{"compound": "Si dangling bond (backed by two Si and one Ge) with added F near the interface of SiO2 on Si0.5Ge0.5(001) strained to Si", "system": "0.8 Å into the Si0.5Ge0.5 from interface 2", "method": "HISS", "remark": "one site in one model; shallow levels aren't counted; a lower structure may be missing", "stable charge state across the Si₀.₅Ge₀.₅ band gap [e]": 0.00}